First-principles data

Calculations on the aqueous cleavage of the Si-C bond of Si(OH)3-CH2SiH3 (a cluster model of SiC or SiCO) by water (no further explicit waters, etchant at 1 mol/L, direct path with no adduct) with ωB97M-V/C-PCM//B3LYP-D4 (remark: this method missed its lab check) yield an overall free-energy barrier ΔG‡ (25 °C, largest climb from the reactants or any earlier minimum) of 205.7 kJ/mol and a log10 of the Eyring rate constant per bond (s⁻¹) in pure water at 25 °C of -23.2.
With rev-vdW-DF2//r2SCAN+rVV10, we obtain for the reaction Mo(CO)6 → MoC6O6* (in which the surface's Si-O bond parts) on SiO2 (amorphous, dried, strained exposed Si, 1.4 free OH/nm²) (1.45 nm² supercell) (remark: r2SCAN+rVV10 missed its lab check on barriers; one patch of a glass that a learned potential made; the slab has a lower form) an energy barrier with respect to the adsorbed state of 1.44 eV and a transition-state energy relative to the separated reactants of 0.92 eV.
Calculations on Pb-substituted polar orthorhombic HfO2 with Pb on 3.12% of cation sites and 1.56% of the O sites vacant to compensate it (zero stress, single Hf31PbO63 SQS, single domain, axis 1 ∥ long axis, axis 3 ∥ P (fluorite reference)) with DFT (LDA) (remark: not checked against measurements) yield a stress-form piezoelectric constant (e33) of -1.43 C m⁻², a stress-form piezoelectric constant (e31) of -1.29 C m⁻², a stress-form piezoelectric constant (e32) of -1.49 C m⁻², a stress-form piezoelectric constant (e15) of -0.16 C m⁻² and a stress-form piezoelectric constant (e24) of 0.68 C m⁻².
Calculations on Cr-doped rocksalt AlN with 16.7% of the cation sites substituted (fully relaxed, single Al40Cr8N48 SQS) with DFT (LDA) (remark: the same calculation in HSE06 missed its lab check; an electronic state is unsure) yield a calculated band gap (counting any defect levels) of 0.0 eV.
With hybrid DFT (HSE06), we obtain for an O-site vacancy next to Li substituting for Zn in monoclinic InGaZnO4 (IGZO) (P2/m, No. 10) (Ga/Zn row ordering, q = 0, S = 1/2, O site with 3 In + 1 Zn neighbors (mean distance 2.12 Å), near-Cs symmetry) (remark: this charge is never the stable one) a total gallium spin population of 0.02 electrons, a total indium spin population of 0.47 electrons, a total lithium spin population of 0.04 electrons, a total oxygen spin population of 0.45 electrons and a total zinc spin population of 0.01 electrons.
With HSE06 on r2SCAN geometries, we obtain for a Ga atom (bonded to 5 O; 3.60 Å from the defect) at interstitial H (charge -1; as a hydroxyl; nearest metals Ga at 2.6 Å, In at 2.6 Å, In at 2.6 Å, In at 2.7 Å and In at 3.2 Å) in amorphous ternary oxide containing indium and gallium in a mole ratio of 1 to 1 (remark: such values missed their lab check; a learned potential made the glass; it may ionize in a larger cell; metals trap two of the electrons, and in HSE06 such forms are almost never as stable as charge +1) a C_Q(⁷¹Ga) of -21.7 MHz.
With DFT (r2SCAN), we obtain for one N atom replacing one O atom in amorphous In-Ga-Zn oxide (In:Ga:Zn atomic ratio 5:1:3) (remark: a learned potential made the glass; not checked against measurements, and a related check on crystals missed; a single hole may be bound too weakly) a standard deviation over sites of the effective correlation energy U of 0.50 eV.
With ωB97X-D3(BJ), we obtain for gaseous InH3(OMe2)⁻ (doublet, in loosely held pieces, anion of: (dimethyl ether)trihydridoindium) an In Hirshfeld charge of -0.23 e and a Hirshfeld spin population ρ_spin(In) of 0.82.
With r2SCAN+rVV10//rev-vdW-DF2, we obtain for the reaction BH2OC(CH3)(CHC(CH3)(O))* → acac* + BH2* on Mo(111) (acac: acetylacetonate) (remark: not checked against measurements) a reaction energy at infinite separation of the adsorbed species of -0.87 eV.
With DFT (r2SCAN), we obtain for the Al3Sc(111)/O/Al3Sc(111) contact (L1_2 leads, 15 O atoms/nm²) (listed from the bottom up, close-packed rows parallel, the two leads twinned) (remark: an idealized interface; a lower structure may exist) a d_min(O-Al) of 1.84 Å and a d_min(O-Sc) of 2.04 Å.
With DFT (r2SCAN), we obtain for an isolated 0.88 nm thick (0001) slab of hexagonal NbSi2 (niobium disilicide) (P6222, No. 180) (4-atomic-layer-thick film) a density of states at the Fermi level of 0.737 states/(eV atom).
Calculations on the band of the torsion of OH bonded to Hf (mixed with the bend of OH bonded to Hf; 2 modes per cell) at the reacting site after the step Mo(CO)6 → Mo(CO)5* + CO on hydroxylated m-HfO2(-111) with 2.3 terminal and 2.3 bridging OH groups per nm² (cell area 1.3 nm²) with DFT (PBEsol) (remark: not checked against measurements; the product may have lower forms; less sure, as it couples to atoms that were held; rough, from few k-points) yield a sum of the two in-plane components of the infrared intensity per cell of 190 km/mol.